Calculated properties

Within HSE06 hybrid DFT, a (001) slab of CaF₆Ti (~8 Å thick, outermost F replaced by Br) is found to have a computed smallest direct gap of 4.063 eV.
A neutral N interstitial in Ni3N (P6322) (24-atom cell, N-rich) was studied in HSE06 hybrid DFT (remark: doubtful: it includes the strain energy of another functional's geometry), where its formation energy equals 1.55 eV.
Within r2SCAN+SOC, neutral B in an interstitial position in Cu₂Pt₇ (P3̄1m, trigonal) (27 atoms/cell) is found to have a density of states within about 0.4 eV of the Fermi level of 0.832 states/eV per atom.
The (100) surface plane of Au₂Mg₂Y (I4/mmm, tetragonal) (d_slab = 6.1 Å) was studied in r2SCAN+SOC (remark: doubtful: it includes the strain energy of another functional's geometry), where its surface energy equals 1.05 J/m².